First-principles data

- MgCd4Se2Te3 (R3m), at 2 GPa: GW (G0W0 from r2SCAN) calculated direct gap E_g,dir 1.421 eV
- 15R-ZnS, +3.6% strain along [11-20], no Poisson relaxation: PBEsol calculated direct gap E_g,dir 1.949 eV; vs experiment: unstrained ZnS (zincblende, F-43m): band gap 3.68 eV (300 K)